Simulation summary

## rhombohedral LaNa2KBr6 (space group R3, #146)
r²SCAN+rVV10 results
absolute value of eQV_zz/h at the lanthanum nucleus: 5.77 MHz
frequency of the uppermost La NQR line: 1.24 MHz

## tetragonal Al2Cu4La (space group I4/mmm, #139)
DFT-r2SCAN results
absolute value of eQV_zz/h at the copper nucleus: 5.86 MHz
frequency of the uppermost Cu NQR line: 3.02 MHz
EFG tensor eigenvalue Vzz for Al: 0.12 ×10²¹ V/m²
(Vxx − Vyy)/Vzz at the Al site: 0.00
absolute value of eQV_zz/h at the aluminum nucleus: 0.435 MHz
frequency of the uppermost Al NQR line: 0.130 MHz